* one Ca atom on free-standing monolayer 1H-MoS2 with O in place of one S of the upper face, where it lands from above: r²SCAN+rVV10 (remark: the spin state depends on the k-mesh) site-projected moment of Ca (Hirshfeld scheme) 0.00 μ_B, total magnetization 2 μ_B